GaN6Sc5 (space group C2/m)
functional: PBE
remark: doubtful: the gap is so narrow that the bands may be inverted
hole mass (harmonic mean over directions): 0.356 m_e

Lu2MgO4 (space group I4/mmm), cell parameters taken from MgLa2O4
functional: PBE
hole mass (harmonic mean over directions): 1.273 m_e

GeSi (space group Pmm2), ε_biax = +1.5% in the (001) plane
functional: LDA
remark: doubtful: the gap is so narrow that the bands may be inverted
hole mass (harmonic mean over directions): 0.231 m_e

Rb5AgTe3 (space group P-62m)
functional: GLLB-SC
remark: doubtful
hole mass (harmonic mean over directions): 3.151 m_e

trigonal F6GeK2, uniaxially strained by +1.5% along [0001]
functional: PBEsol
remark: doubtful
hole mass (harmonic mean over directions): 6.572 m_e

CdO8W2Zn (space group P2), ε_biax = -3% in the (001) plane
functional: PBEsol
remark: doubtful
hole mass (harmonic mean over directions): 1.345 m_e

O6SnSr2Ti (space group P4mm), ε_biax = +2.25% in the (001) plane
functional: TPSS
remark: doubtful
hole mass (harmonic mean over directions): 1.099 m_e

Al2GaInO6 (space group R3)
functional: PBEsol
remark: doubtful
hole mass (harmonic mean over directions): 1.884 m_e

BeBiLi (space group P4/nmm)
functional: PBE+D3(BJ)
hole mass (harmonic mean over directions): 0.152 m_e

CaF4Pb (space group R-3m)
functional: PBE+D3(BJ)
hole mass (harmonic mean over directions): 5.259 m_e
shear modulus (Hill average): 27.10 GPa
Young's modulus (Hill average): 72.24 GPa
elastic constant C11: 101.5 GPa
elastic constant C12: 54.58 GPa

Cl4Zr (space group P2/c)
functional: r2SCAN+rVV10
remark: doubtful
hole mass (harmonic mean over directions): 1.846 m_e

N4NbO4Ta3 (space group Cm), ε_biax = -2% in the (100) plane
functional: r2SCAN
remark: doubtful
hole mass (harmonic mean over directions): 1.151 m_e
energy relative to the unstrained cell: 12.22 meV/atom

Ga3AlO6 (space group Cm), -0.8% uniaxial strain along [010]
functional: PBE
hole mass (harmonic mean over directions): 3.342 m_e
energy relative to the unstrained cell: 0.633 meV/atom
uniaxial stress, positive in tension: -2.190 GPa

Hf3O8Ti (space group P4/mmm), cell parameters taken from Hf3ZrO8
functional: PBEsol
remark: doubtful
hole mass (harmonic mean over directions): 0.638 m_e

MnS2Zn (space group Cm), ε_biax = +0.75% in the (001) plane
functional: PBEsol
remark: doubtful
hole mass (harmonic mean over directions): 1.313 m_e

Au3TaSe2Te2 (space group Cmm2)
functional: PBE+SOC
hole mass (harmonic mean over directions): 0.286 m_e

Li2NbO6Ta (space group C2), uniaxially strained by -2% along [010]
functional: PBE
remark: doubtful
hole mass (harmonic mean over directions): 1.530 m_e

Mo4STe7 (space group Pm)
functional: rev-vdW-DF2
hole mass (harmonic mean over directions): 3.118 m_e

LiScF4 (space group R-3m), +1.5% shear strain between [0001] and [1-100]
functional: LAK
remark: doubtful
hole mass (harmonic mean over directions): 2.585 m_e

HfO6Sc2Sr (space group Imm2), ε_biax = +1.5% in the (001) plane
functional: PBE
hole mass (harmonic mean over directions): 1.290 m_e

AgSeTl (space group Pnma)
functional: r2SCAN
remark: doubtful
hole mass (harmonic mean over directions): 0.606 m_e

LaLuO3 (space group P-3m1)
functional: PBE
hole mass (harmonic mean over directions): 3.785 m_e

rocksalt BrLi
functional: PBE
hole mass (harmonic mean over directions): 0.908 m_e

La2O2Se (space group P-3m1)
functional: optB88-vdW
hole mass (harmonic mean over directions): 0.901 m_e